First-principles data

1. Si, F interstitial defect next to B at a substitutional site (F_i–B_Si), charge 0, C1 but nearly Cs symmetry, local vibrational mode: the 2nd highest of 4, shared by the defect's B and F: HSE06 at r2SCAN's lattice harmonic vibrational frequency (64-site supercell, single k-point) 646 1/cm
2. Al1 Ni1 (space group #221), free-standing 4.05 nm thick (110) film, d = 20 ML, current parallel to [1-10], T = 300 K: DFT-r2SCAN (remark: not checked against measurements) ballistic conductance per unit width for a Fermi level shift of -0.2 eV 47.3 G₀/nm, ballistic conductance per unit width for a Fermi level shift of -0.1 eV 46.0 G₀/nm, ballistic conductance per unit width for a Fermi level shift of +0.1 eV 46.1 G₀/nm, ballistic conductance per unit width for a Fermi level shift of +0.2 eV 45.6 G₀/nm
3. Pt-substitutional Os in freestanding ML 1T-PtSe2: DFT-HSE06 (remark: a charge is only barely stable; such values missed their lab check) charge-state transition level (1+/0) referenced to the VBM 0.06 eV, charge-state transition level (1+/0) under the CBM 1.92 eV, position of the +1/0 defect transition level relative to E_vac -6.08 eV
4. interstitial N in a stack of amorphous HfO2 between Ti3AlC(001) electrodes, in the electrode's outer plane at interface 1, 7.2×10¹³ per cm²: DFT-PBEsol (remark: one site in one model) Bader charge on N -2.06 e
5. one Cr atom on free-standing monolayer 1H-TaS2 with two S vacancies, one in each face and as close as they can be, at the transition state for passing through: rev-vdW-DF2 atom-to-midplane distance of the sheet 0.00 Å, Bader partial charge of chromium 0.07 e, Hirshfeld spin moment of Cr 1.86 Bohr magnetons, total magnetisation 2.22 Bohr magnetons, shortest chromium–tantalum distance 2.29 Å, shortest chromium–sulfur distance 2.56 Å
6. non-crystalline ZrO2 layer over a non-crystalline Al2O3 underlayer, O atom (bonded to 4 Zr at 2.12 to 2.29 Å; 4.4 Å into the amorphous ZrO2 from the interface) in a stack: r2SCAN ΔSCF on HSE06 geometries (remark: atoms' shifts narrowly missed their lab check; one small model of the interface) O 1s core-electron binding energy shift (ΔCEBE), with the a-ZrO2 interior average set to zero 0.26 eV
7. bare (110) face of molybdenum, reaction BuPO3H2 → PC4H11O2* + O* (BuPO3H2 = butylphosphonic acid), cell footprint 1.12 nm²: r2SCAN+rVV10 (remark: this method missed its lab check on barriers) ETS − EIS, with the adsorbed state as initial state (IS) 0.86 eV, ETS − E(separated reactants) -1.16 eV
8. gas-phase dissociative ionization e⁻ + AlMe(vinyl) → Al(vinyl) + CH3⁺ + 2 e⁻: r2SCAN-D4//ωB97X-D3(BJ) (remark: not checked against measurements) thermodynamic threshold (T = 0 K) 12.14 eV
9. non-crystalline Al2O3 with 7.2 surface OH groups per square nanometer, reaction [C2H5O]* + MoCl5 → Cl* + [C2H5O]MoCl4 at a full inhibitor layer of ethanol (bound by EtOH + OH* → C2H5O* + H2O; 5.4 per nm²), less one molecule per cell,, cell footprint 1.11 nm², gas pressure set to 10 Pa: transition-state theory on rev-vdW-DF2//r2SCAN+rVV10 (remark: not checked against measurements; in the adsorbed product the ligand only bridges to the surface; no saddle was found; one patch of a glass that a learned potential made; the products lie above the transition state; the slab has a lower form; with estimated vibrations) base-10 logarithm of the per-site net rate in s⁻¹ at 250 °C, assuming no competing reactions 2.7, base-10 logarithm of the per-site net rate in s⁻¹ at 400 °C, assuming no competing reactions 2.2, base-10 logarithm of the per-site net rate in s⁻¹ at 550 °C, assuming no competing reactions 1.5
10. bare CoSi2(111), ending in a Si-Co-Si trilayer, Mg atom (bonded to 3 C, and to Co and Si of the surface) of intact adsorbed MgCp2, coverage 0.91 per nm²: RPBE ΔSCF on r2SCAN+rVV10 geometries (remark: its lab check passed, but had no case like this; partly dissociated, with a bond stretched by over 18%; its calibration, in a metal, may not carry over) Fermi-referenced Mg 2p3/2 XPS binding energy calibrated to a single measured peak 50.51 eV
11. gas-phase electron-impact dissociative ionization Ru(CO)2(N2) + e⁻ → CO⁺ + Ru(CO)(N2) + 2e⁻: PBE0-D3(BJ)//ωB97X-D3(BJ) (remark: not checked against measurements) thermodynamic threshold (T = 0 K) 15.78 eV
12. the gas-phase dissociative electron attachment e⁻ + SiMe(SiH3) → SiMe⁻ + SiH3: ωB97M-V//ωB97X-D3(BJ) (remark: not checked against measurements) thermodynamic threshold (T = 0 K) 1.93 eV
13. bare (0001) face of ruthenium, reaction [C6H17N2Si]* + Hf(OtBu)4 → OtBu* + [C6H17N2Si]Hf(OtBu)3* (Hf(OtBu)4 = tetrakis(tert-butoxo)hafnium) at a full inhibitor layer of bis(dimethylamino)dimethylsilane (bound by SiMe2(NMe2)2 → SiC6H17N2* + ½ H2; 1.9 per nm²), less one molecule per cell,, cell footprint 1.57 nm²: optB88-vdW//r2SCAN+rVV10 (remark: not checked against measurements; from a constrained structure, not a true saddle) ETS − E(separated reactants) 1.53 eV, ETS − EIS, with the adsorbed state as initial state (IS) 3.23 eV
14. SrGeO3 in the hexagonal 4H structure, fully relaxed: HSE06 on r2SCAN+rVV10 geometries (remark: not checked against measurements; the 4H hexagonal cell's phonons weren't tested) energy with the perovskite phase taken as zero 35.8 meV per formula unit
15. gaseous IrS3, name: iridium trisulfide: r2SCAN-D4//ωB97X-D3(BJ) (remark: not checked against measurements; the double hybrid and the other functionals disagree) vertical IE 8.70 eV
16. amorphous InGaZnO4 of low density (5.24 g/cm³), O atom (bonded to 1 In, 1 Ga and 1 Zn at 1.83 to 2.19 Å), defect-free, quenched sample 7: HSE06 on r2SCAN geometries (remark: such values missed their lab check; a learned potential made the glass) ¹⁷O quadrupole coupling constant (C_Q) 5.50 MHz
17. Si-O bond breaking by H3PO4 in the water-solvated Si(CH3)2(OH)-OSiH3 cluster model of a low-permittivity organosilicate, 3 additional explicit water molecules, 1 M etchant, associative pathway, not the lowest path found: ωB97M-V/C-PCM//B3LYP-D4 (remark: this method missed its lab check) effective activation Gibbs energy at 25 °C (maximum rise above the lowest preceding minimum, reactants included) 123.7 kJ mol⁻¹
18. polar orthorhombic HfO2 (space group 29) with cation-site Al at 6.25% and compensating O vacancies on 1.56% of the O sublattice, εxx = εyy = +1% referred to the polar phase's (001) plane, this phase's own lowest-energy orientation, one SQS realization, Hf30Al2O63: DFT-r2SCAN (remark: not checked against measurements) shortest edge length of the pseudo-cubic unit cell 4.990 Å, intermediate pseudo-cubic cell parameter 5.060 Å, longest edge of the pseudocubic cell 5.296 Å
19. W (space group #229), compression ∥ [100], all other σij = 0: DFT-r2SCAN elastic strain energy per atom under a compressive strain of 0.8% 1.5 meV/atom, elastic strain energy per atom under a compressive strain of 2% 9.6 meV/atom, elastic strain energy per atom under a compressive strain of 4% 39.2 meV/atom, elastic strain energy per atom under a compressive strain of 6% 90.4 meV/atom, elastic strain energy per atom under a compressive strain of 8% 164.8 meV/atom, elastic strain energy per atom under a compressive strain of 10% 261.3 meV/atom
20. a stack of SiO2 on Si(111), interface 1: DFT-HSE06 (remark: one small model of the interface; this method missed its lab check) valence band offset, E_VBM(Si) − E_VBM(a-SiO2) 3.50 eV, conduction band minimum of amorphous SiO2 relative to the Si conduction band minimum 2.85 eV
21. dipolar dissociation (DD) channel e⁻ + TaH2F2 → F⁻ + [TaH2F]⁺ + e⁻ (gas phase): CCSD(T)//ωB97X-D3(BJ) (remark: not checked against measurements) thermodynamic threshold (T = 0 K) 11.25 eV
22. In1 P1, vacancy on In's site, -3 charge state, excluding phonon scattering by free carriers: HSE06 (partly with r2SCAN force constants) + T-matrix and Boltzmann transport (remark: the same calculation in r2SCAN missed its lab check on dopants that give free carriers; the defect's scattering is probably a little low; the change in the bonds probably reaches beyond the atoms calculated; rough, as it's largely extrapolated to long waves; from a small supercell, whose images affect the defect strongly; a lower structure may have been missed; this charge state may not be the stable one) phonon thermal conductivity at room temperature and a defect density of 1 × 10²¹ cm⁻³ 6.00 W/mK
23. amorphous phase of In-Ga-Zn-O with 2:1:1 cation stoichiometry, O atom (neighbours Ga at 1.84 Å (which has 4 O), Zn at 2.00 Å (4 O), In at 2.27 Å (5 O), In at 2.29 Å (5 O); 2.46 Å from the defect) at an O vacancy (charge +1; the missing O was bonded to 3 In and 1 Ga; nearest metals In at 1.9 Å, In at 2.0 Å, Ga at 2.4 Å, In at 2.8 Å and Zn at 3.3 Å): HSE06 on r2SCAN geometries (remark: a learned potential made the glass; it may ionize in a larger cell; this form is never the stable one in HSE06) spin-up minus spin-down s-electron count in the atomic PAW sphere 0.008 electrons, l = 1 projected spin population in the atom's PAW augmentation sphere 0.037 electrons
24. F⁻-assisted hydrolysis of the Si–O bond in Si(OSiH3)F2-OSiH3 (SiO2 cluster model) in aqueous solution, 1 M etchant, 3 more waters treated explicitly, associative channel: LC-ωPBE-D3(BJ)/SMD//B3LYP-D4 (remark: this method missed its lab check) G_rel of the reactant complex (RC) at 25 °C, with the infinitely separated reactants set to zero 22.6 kJ mol⁻¹, G(TS1) − G(separated reactants) for Si–O formation at 25 °C 47.6 kJ mol⁻¹, G(first intermediate, adduct) − G(separated reactants) at 25 °C 6.7 kJ mol⁻¹, Gibbs free energy of the second transition state (H transfer) relative to the separated reactants at 25 °C 23.0 kJ mol⁻¹, second-intermediate free energy referenced to the free reactants (adduct, 25 °C) 12.1 kJ mol⁻¹, free energy of the third transition state (Si-O bond breaking with hydrogen transfer) with respect to the isolated reactants at 25 °C 45.5 kJ mol⁻¹
25. H-adsorbed NiSi(010) (14.2 atoms/nm² on the bare surface, Pnma setting with b shortest), simulation cell with a 1.13 nm² cross-section parallel to the surface: RPBE//r2SCAN+rVV10 (remark: a rebuilt layer, which a real surface needn't reach; the starting surface has a lower form) work function (WF) 4.67 eV, Δφ vs. the unmodified surface 0.12 eV
26. amorphous In-Ga-O with In:Ga = 1:1, In atom (with a share of the trapped electrons; neighbours O at 2.07, 2.13, 2.20 and 2.22 Å; nearest metal Ga at 2.99 Å; 1.97 Å from the defect) at an O vacancy (charge 0; the missing O was bonded to 3 In; nearest metals In at 1.8 Å, In at 2.0 Å, In at 2.0 Å, Ga at 3.2 Å and In at 3.6 Å): DFT-r2SCAN (remark: not checked against measurements; a learned potential made the glass; with the core hole its sign may differ) ΔEB(In 1s, initial state) with respect to the pristine-film In average 0.68 eV, defect-induced initial-state shift in the In 1s binding energy of the same atom 0.43 eV
27. adsorbate-free Ir (111) facet, surface Ir atom (bonded to 9 Ir, and to Cl of the adsorbate; 0.1 Å above the adsorbate-free surface's top heavy atom) beside intact adsorbed MoO2Cl2, at a coverage of 0.98/nm²: r2SCAN+rVV10 (remark: partly dissociated, with a bond stretched by over 18%; at best metastable, as a reacted form is lower) shortest Ir–Ir bond 2.69 Å, maximum Ir–Ir bond length 2.77 Å, length of the Ir-Cl bond to the adsorbed species 2.38 Å
28. gaseous FeCl(CO), name: carbonylchloroiron: ωB97X-D3(BJ) zero point energy (ZPE) 0.235 eV, minimum harmonic frequency ω_min 28 1/cm, highest ν_harm 2137 1/cm
29. the product complex of the gas-phase silylation Pt(MeCp)(CH3)3 + SiH4 → Pt(SiH3)(CH3)3 + MeCpH, singlet; MeCpH: 1-methylcyclopentadiene: ωB97X-D3(BJ) entropy minus the summed entropies of the isolated reactants, all at 1 bar and 298 K -161.9 J/(mol K), C–Si bond length (additional bond between the reactants) 2.25 Å, Mayer bond order of the additional C–Si bond between the two reactants 0.52, overall charge on the first reactant's atoms by Hirshfeld (stockholder) partitioning 0.01 e
30. amorphous In-Ga-Zn oxide (In:Ga:Zn = 2:3:1), O atom (bonded to 1 In and 2 Ga at 1.86 to 2.15 Å), defect-free, quenched sample 2: HSE06 on r2SCAN geometries (remark: such values missed their lab check; a learned potential made the glass) ¹⁷O quadrupole coupling constant (C_Q) 5.46 MHz
31. an isolated pair of neutral Ar and I atoms, lowest electronic state found, head-on collision, by centre-of-mass energy: scalar-relativistic ωB97M-V (remark: not checked against measurements) classical turning point at 1000 eV 0.600 Å, classical turning point at 3000 eV 0.4049 Å
32. otherwise H-passivated Si(001)-2×1 surface, reaction Cl* + H* → HCl(g) (recombinative desorption) at the two atoms of one dimer (Si-Cl and Sn-H), cell cross-section 2.36 nm² parallel to the surface: HSE06-D3(BJ)//r2SCAN+rVV10 (remark: not checked against measurements) reaction energy to the separated products 2.29 eV, surface reaction energy excluding product desorption 1.95 eV, energy required to desorb the gaseous product 0.34 eV